Computed values

With HSE06, we obtain for KRbMgZn2Se4 [#8] a computed smallest valence-to-conduction band gap at the same k-point of 2.991 eV.
Calculations on LiSrP [#194] (lattice parameters set to LiSrAs values) with DD-RSH-CAM yield a computed smallest valence-to-conduction band gap at the same k-point of 2.179 eV and a median energy of optical excitations of 4.500 eV.
Calculations on W3MoSe8 [P-6m2] (+2.4% biaxial strain in the (0001) plane) with HSE06 yield a computed smallest valence-to-conduction band gap at the same k-point of 1.352 eV.
Calculations on HgN2 [C2/m] with HSE06 yield a computed smallest valence-to-conduction band gap at the same k-point of 1.382 eV.
With DSH, we obtain for CsRbBi2S4 [C2] a computed smallest valence-to-conduction band gap at the same k-point of 3.497 eV.
Calculations on TiSiC2 [P63mc] (at 5 GPa) with PBEsol yield a computed smallest valence-to-conduction band gap at the same k-point of 0.976 eV.
With PBE0, we obtain for Ag3SnF7 [#8] a computed smallest valence-to-conduction band gap at the same k-point of 3.520 eV.
Calculations on SrHfAs2O8 [#164] with HSE06 yield a computed smallest valence-to-conduction band gap at the same k-point of 5.836 eV.
Calculations on Sc3GaAl2N6 [#156] with evGW@r²SCAN yield a computed smallest valence-to-conduction band gap at the same k-point of 4.952 eV.
Calculations on ordered Sc0.25Ga0.25Al0.5N [#8] (-2% strain applied along the [001] axis) with LDA yield a computed smallest valence-to-conduction band gap at the same k-point of 3.430 eV.
With DD-RSH-CAM, we obtain for Na2PbCl4 [#65] a computed smallest valence-to-conduction band gap at the same k-point of 6.339 eV.
With mBJ, we obtain for MgBe2Se3 [#9] (lattice parameters set to MgBe2S3 values) a computed smallest valence-to-conduction band gap at the same k-point of 3.601 eV.